According to ωB97X-D3(BJ), an intermediate of the gas-phase ligand exchange Ta(N(CH3)2)5 + Al(CH3)3 → Ta(N(CH3)2)4(CH3) + Al(N(CH3)2)(CH3)2 (singlet, with both the old and the new bonds) has an entropy relative to the separated reactants at 298 K and 1 bar of -239.6 J/(mol K) and a Hirshfeld charge of the first reactant fragment of 0.19 e.

At the r2SCAN+rVV10 level, NaCl-type AlN with 8.33% Mg and 4.17% V substitution on the cation sublattice (no applied stress, one SQS realization with cell contents Al$_{42}$Mg$_{4}$V$_{2}$N$_{48}$) shows a cell volume normalized per cation site of 16.77 Å3.

According to r2SCAN with HSE06 band edges, nickel replacing indium ($\mathrm{Ni_{In}}$) in ordered In$_{0.25}$Al$_{0.75}$P (P$\bar{4}$3m) (atomically ordered alloy, growth limit most favourable to defect formation, nickel and indium chemical potentials of -0.66 and -0.45 eV, respectively, measured from the elements) (remark: an unsure finite-size correction; not checked against measurements) has a formation energy at the VBM for charge state -3 of 8.06 eV.

According to HISS, a single arsenic vacancy near the interface of fully strained Al$_{0.25}$Ga$_{0.75}$As on (001)-oriented GaAs (in the Al$_{0.25}$Ga$_{0.75}$As, 5.0 Å away from interface 1, site bonded to 1 aluminum and 3 gallium atoms) (remark: one site in one model; the defect moves or rebonds away from this site; includes a wider rearrangement of the stack; not converged with the cell's size; the same calculation in HSE06 missed its lab check) has a Fermi level position above the GaAs VBM where the stable charge state changes between -1 and -3 of 1.17 eV.

At the r2SCAN-D4/SMD//B3LYP-D4 level, the aqueous cleavage of the In-N bond of InF2(H2O)-NHIn(OH)2(H2O) (a cluster model of InN) by HF2⁻ (3 further explicit waters, etchant at 1 mol/L, a path on which the metal first binds the new group) (remark: this method missed its lab check; includes the metal's uptake of water; the metal may hold too few waters; forms with a further bridge, which can be much lower, were left out) shows a complexation free energy at 25 °C (reactant complex minus separated reactants) of -79.0 kJ/mol, a ΔG(TS1) vs. separated reactants (In-F forms, In-O breaks, 25 °C) of -53.7 kJ/mol, a G$_{rel}$ of the intermediate after coordination of a new non-water ligand to the metal and before bond cleavage (25 °C, reference: separated reactants) of -93.1 kJ/mol, a relative Gibbs energy of TS2 (In-N cleavage and H transfer, 25 °C, separated reactants = 0) of -24.6 kJ/mol and a free energy of the product complex with respect to the isolated reactants at 25 °C of -109.3 kJ/mol.

At the r2SCAN+rVV10 level, layered hexagonal (held flat) AlN with Mg on 16.7% of the cation sites and Hf on 16.7% of the cation sites (clamped to the wurtzite phase's (0001) plane at -3% biaxial strain, one quasi-random Al32Mg8Hf8N48 cell) (remark: not checked against measurements) shows an a lattice parameter of 3.139 angstrom and a c-axis lattice constant of 4.707 angstrom.

At the r2SCAN level, a boron interstitial ($\mathrm{B_{i}}$) in AuAl$_{2}$ (purple plague) (Fm$\bar{3}$m) (ground-state site, B displaces host Au from its site, 8-fold Al coordination, ejected Au off the lattice) shows a shortest B-Al interatomic distance of 2.39 angstrom and an off-centre distance of boron from the closest ideal gold site (vacated) of 0.19 angstrom.

At the HSE06 on r2SCAN geometries level, Li_i at the 90° C-core Shockley partial in SiC (silicon carbide) (F$\bar{4}$3m) (Burgers vector 1/6⟨112⟩, line along ⟨110⟩, glide plane (111), core structure: glide set, with the double-period reconstruction, one defect per 12.3 Å of line) (remark: the same calculation in r2SCAN missed its lab check in Si) shows a dislocation binding energy for a Fermi level 0.55 eV above the valence band maximum, positive if attractive of 0.86 eV and a dislocation binding energy for a Fermi level 2.23 eV above the valence band maximum, positive if attractive of 0.86 eV.

At the r2SCAN + transition-state theory level, H_i in amorphous SnO$_{2}$ (N = 156 atoms, sample 1) (remark: a learned potential made the glass; not checked against measurements) shows a ratio of proton to deuteron diffusivity at 100 °C of 2.9, a ratio of proton to deuteron diffusivity at 200 °C of 2.1, a ratio of proton to deuteron diffusivity at 300 °C of 1.8 and a ratio of proton to deuteron diffusivity at 400 °C of 1.6.

According to LDA, wurtzite-type AlN containing O at 6.25% of anion sites and charge-balancing cation vacancies at 2.08% of cation sites ((0001) film at +2% biaxial strain, Al47N45O3 cell, uniform polarization reversal through the layered hexagonal structure) (remark: the same calculation in r2SCAN+rVV10 missed its lab check; real films switch at far lower fields) has an intrinsic coercive field for forward switching, from the steepest slope of the energy path of 26.0 MV/cm and an E$_{c}$,int from the path's maximum slope, backward direction of 26.1 MV/cm.

At the rev-vdW-DF2 level, H abstraction from (CH$_{3}$)$_{3}$CNH$_{2}$* to give (CH$_{3}$)$_{3}$CNH* and H* on Mo(110) bearing 1.7 PhEt per nm² (1.75 nm² cell, PhEt: ethylbenzene) (remark: this method missed its lab check on clean surfaces' barriers; the barrier may be too high, as the path starts above the reactants' lowest state; the layer rearranges into a higher form than its reference, and a lower one may exist; the search may have missed a lower arrangement of the layer; any barrier to entering the layer is left out) shows a transition-state level on the energy profile, with the gas-phase reactant as zero of -0.21 eV.

At the r2SCAN with a full core hole level, an O atom (neighbours Ga at 1.80 Å (which has 4 O), Ga at 1.86 Å (4 O), Zn at 2.05 Å (5 O); 3.01 Å from the defect) at an O vacancy (charge 0; the missing O was bonded to 1 In and 2 Ga; nearest metals Ga at 1.8 Å, In at 1.8 Å, Ga at 2.8 Å, Ga at 3.3 Å and Zn at 3.3 Å) in amorphous phase of In-Ga-Zn-O with 1:3:2 cation stoichiometry (broadening width 1 eV, energies corrected to reproduce the experimental peak in ZnO) (remark: such values missed their lab check; a learned potential made the glass) shows a rising-edge energy at 0.25 Mb in the O K-edge absorption spectrum of 531.71 eV, a centre of gravity of the oxygen K-edge X-ray absorption spectrum over 528–548 eV of 539.21 eV, a location of the 1st of 4 maxima in the O K-edge absorption cross-section of 534.9 eV, a photon energy of O K-edge absorption peak 2 of 4 of 538.5 eV, an O K-edge XANES peak position (peak 3 of 4) of 540.8 eV and a position of the 4th of 4 absorption peaks at the O K edge of 545.8 eV.